Crystal; Symmetry; Case; Functional; Result
C18H19Br2FeN6O3S2; #9; -; RS-DDH; highest spin moment of any atom 4.025 μB
Mn4NiC2As; P-6m2; +0.8% biaxial strain in the (11-20) plane; PBEsol; "length of lattice vector a 2.901 Å; unit-cell parameter c 11.63 Å; D_calc 7.449 g/cm³; mean nearest-neighbor separation 2.090 Å; shortest center-to-vertex distance in the C coordination polyhedron 1.938 Å; longest center-to-vertex distance in the C coordination polyhedron 1.985 Å"
Ag2In5; #12; using the Cu2In5 cell parameters; r2SCAN; electronic DOS in a window of about ±0.2 eV centered on the Fermi energy 0.378 states/eV per atom
Bi2MgSr2; #36; -; r2SCAN; calculated smallest valence-to-conduction band gap at the same k-point 1.006 eV